reaction Ti(NH3)CpCl3* → Ti(HCl)(NH2)CpCl2* on N/Ti-terminated TiN(100) by r2SCAN+rVV10//rev-vdW-DF2 (remark: this method puts whole depositions too far uphill) -> reaction energy with each species adsorbed separately 1.23 eV
(10-10) face of GaN with no preadsorbed species, etch step (*N)2(*NH)GaCl → the surface without it + GaCl(g) (GaCl leaving; once the site has reacted with 1 HCl), computational cell spanning 0.99 nm² in the surface plane by RPBE//r2SCAN+rVV10 (remark: not checked against measurements) -> energy change on reaction to the separated products 4.91 eV, energy required to desorb the volatile reaction product 2.19 eV
the reaction cyclo[CCCH2CH2CCCH2CH]* + O* → cyclo[CCCH2CHCCCHCH2]* + OH* on Rh(211) by optB88-vdW//rev-vdW-DF2 (remark: not checked against measurements) -> reaction energy with each species adsorbed separately -0.15 eV
CH3C(CH)NCH* → CH2C(CH)NCH* + H* on the Si-terminated CoSi2(111) surface by optB88-vdW//rev-vdW-DF2 (remark: not checked against measurements) -> reaction energy with each species adsorbed separately 0.45 eV